First-principles data

r2SCAN run on Sn3N2P2 in P21/m, sulfur substituting for phosphorus (5-fold site), on 1 of 8 sublattice sites finished: density of states within about 0.4 eV of the Fermi level = 0.124 states/eV per atom
PBE run on TaMoN2 in P3m1, neutral molybdenum vacancy defect (site 2 of 2), supercell of 32 atoms finished: density of states within about 0.4 eV of the Fermi level = 0.347 states/eV per atom
PBE run on TiMoN2 in P3m1 finished: density of states within about 0.4 eV of the Fermi level = 0.492 states/eV per atom, spin polarisation near the Fermi level = -4.01 %, largest spin moment on one atom = 0.234 μB
PBEsol run on rock-salt InSb in Fm-3m (remark: doubtful) finished: density of states within about 0.4 eV of the Fermi level = 0.575 states/eV per atom
PBEsol run on CoAl3 in P4/mmm, Zn substituting for Co, 1 in 8 finished: density of states within about 0.4 eV of the Fermi level = 0.481 states/eV per atom
PBE run on In3NPAs in P3m1, neutral arsenic vacancy defect, supercell of 24 atoms finished: density of states within about 0.4 eV of the Fermi level = 0.174 states/eV per atom
LDA run on Ag9InSnSb in P4mm finished: density of states within about 0.4 eV of the Fermi level = 0.322 states/eV per atom
PBE run on PbGe7 in P3m1, phosphorus substituting for germanium (site 1 of 7), on 1 of 28 sublattice sites finished: density of states within about 0.4 eV of the Fermi level = 0.204 states/eV per atom
LDA run on Co5Ag2 in C2/m finished: density of states within about 0.4 eV of the Fermi level = 1.043 states/eV per atom, spin polarisation near the Fermi level = -63.67 %, largest spin moment on one atom = 1.667 μB
PBE run on NiCuAl in P3m1, neutral nickel vacancy defect, supercell of 27 atoms finished: density of states within about 0.4 eV of the Fermi level = 0.569 states/eV per atom
rSCAN run on TiHf2NbO8 in Pmmm (remark: doubtful) finished: density of states within about 0.4 eV of the Fermi level = 0.235 states/eV per atom, spin polarisation near the Fermi level = 40.98 %
r2SCAN run on WTiS4 in Imma finished: density of states within about 0.4 eV of the Fermi level = 0.477 states/eV per atom
r2SCAN run on ZrCuSiAs in P4/nmm, phosphorus substituting for arsenic, on 1 of 8 sublattice sites finished: density of states within about 0.4 eV of the Fermi level = 0.166 states/eV per atom
LDA run on CrNbS4 in P-6m2, Co substituting for Cr, 1 in 4 finished: density of states within about 0.4 eV of the Fermi level = 0.624 states/eV per atom, largest spin moment on one atom = 0.001 μB
GFN1-xTB (tight binding) run on NbWS2Se2 in P-6m2, neutral Li interstitial, 24-atom cell finished: density of states within about 0.4 eV of the Fermi level = 0.426 states/eV per atom
LDA run on Nb3CN2 in I4/mmm finished: density of states within about 0.4 eV of the Fermi level = 0.454 states/eV per atom